crystal; symmetry; case; method; remark; result
NiSeO3 (nickel selenite); Pnma, No. 62; (100) face, 11.7 Å thick layer; hybrid DFT (HSE06); not the ground state; magnetic moment 0.40 μB/atom
AgPt; Pmmn, No. 59; (010) face, 11.8 Å thick layer; hybrid DFT (HSE06); doubtful: it includes the strain energy of another functional's geometry; γ_surf 1.03 J/m^2
AlIn2Sb3; Cm, No. 8; -; hybrid DFT (HSE06); -; DOS within ~0.2 eV of E_F 0.358 states/eV per atom
Ti2ZrHfN4; P4mm, No. 99; -; PET-MAD-S 1.6 (machine-learned potential); without LO-TO splitting; highest phonon wavenumber at q = 0 (without LO–TO splitting) 590 1/cm
Ti2Zr2C3; C2/m, No. 12; -; DFT (r2SCAN); -; enthalpy of formation -0.98 eV per atom
SrZnO2 (strontium zinc oxide); P3121, No. 152; F at the O position (FO), site fraction 1/18; r2SCAN+D3(BJ)-ATM; -; substitution energy E_sub 0.48 eV
TiCu4; Pnma; (100) surface, 6.7 Å film; DFT (LDA); doubtful: it includes the strain energy of another functional's geometry; γ_surf 2.27 J/m^2
orthorhombic yttrium orthoferrite; Pnma, No. 62; (100) face, 11.1 Å thick layer; DFT-PBEsol; -; "mean NN distance 1.949 angstrom; slab thickness between the outermost nuclei 10.20 angstrom; shortest interatomic distance 1.818 angstrom"